WC run on SrMgZnIn2 in I-4m2 finished: ΔEf = -0.29 eV per atom
vdW-DF3-opt2 run on Ta2CSi in Pmc21 finished: ΔEf = -0.18 eV per atom
HSE run on LaAgOSe in P4/nmm finished: ΔEf = -2.19 eV per atom
LDA run on Bi2S2Se in R-3m (remark: doubtful: it includes the strain energy of another functional's geometry) finished: ΔEf = -0.39 eV per atom
PET-OMat-S (machine-learned potential) run on Au4Cu in I4/mmm finished: ΔEf = -0.03 eV per atom
r²SCAN run on HfW2NbSi4 in Pm finished: ΔEf = -0.35 eV per atom
rVV10 run on HfSnZrSe5Te in Cm finished: ΔEf = -0.86 eV per atom
PET-MAD-S 1.6 (machine-learned potential) run on Cu2Ga2Se2TeS in C2 finished: ΔEf = -0.54 eV per atom
PET-OMat-S (machine-learned potential) run on Pb2Se3S in R-3m finished: ΔEf = -0.02 eV per atom
SOGGA run on potassium hexachlorostannate in P-3m1 finished: ΔEf = -1.47 eV per atom; vs expt.: K2SnCl6 (Fm-3m): formation enthalpy -1518 kJ/mol (single crystal, 298 K)
PET-OMat-S+D3(BJ) (machine-learned potential) run on Sn2Cd2ZnTe5 in R3m finished: ΔEf = -0.20 eV per atom
r2SCAN+rVV10 run on CaMg2Ag4 in I4/mmm finished: ΔEf = -0.21 eV per atom